Computed values

At the r2SCAN+rVV10 level, γ-platinum dibismuthide shows a net magnetization of 0.00 Bohr magnetons per atom.
According to DFT (r2SCAN), YTiSi (P4/nmm) has a shear modulus of 61 GPa and a modulus of elasticity of 151 GPa.
At the DFT (r2SCAN) level, AgReN2 (P-6m2) (elements: metals) shows a formation energy E_f of the most favorable swap defect between two different elements of 10.81 eV.
At the DFT (r2SCAN) level, Li₂Pd₂Be (Pm) shows a net magnetization of 0.00 Bohr magnetons per atom.
At the r2SCANh level, Hg₂Cd₂TeSe₃ (C2) shows a volume per atom of 30.4 Å^3/atom.
At the r2SCAN+rVV10 level, Sr₅Cd₁₂SnAs₁₂ (P3̄1m) shows a donor level depth EC − ED (hydrogenic model) of 2.6 meV, an aB* of a hydrogen-like donor of 56.4 Å and a static relative permittivity εr screening a point charge of 43.6.
At the DFT (r2SCAN) level, RbCuPtS₃ (P3̄1m) shows a net magnetization of 0.00 Bohr magnetons per atom.
At the DFT (r2SCAN) level, Ti3Ta2Re4Pd (P4/mmm) shows a B0 of 244 GPa.